Calculated properties

r²SCAN+rVV10 on rev-vdW-DF2 geometries gives an ordered monolayer of the thiol C10H5F17S (R-SH → RS* + ½ H2, R = 1H,1H,2H,2H-perfluorodecyl) on bare (111)-oriented nickel surface (1-molecule cell, 2.4 molecules/nm²) (remark: not checked against measurements; uncertain by about 0.2 μB) a Δμ_spin of the ferromagnetic slab (coated − uncoated) of -0.3 μB per molecule.
optB88-vdW on rev-vdW-DF2 geometries gives an ordered monolayer of the sulfonic acid C10H5F17O3S (R-SO3H → RSO3* + ½ H2, R = 1H,1H,2H,2H-perfluorodecyl) on bare (0001)-oriented cobalt surface (1-molecule cell, 3.17 molecules/nm²) (remark: not checked against measurements; uncertain by about 0.2 μB) a Δμ_spin of the ferromagnetic slab (coated − uncoated) of -0.1 μB per molecule.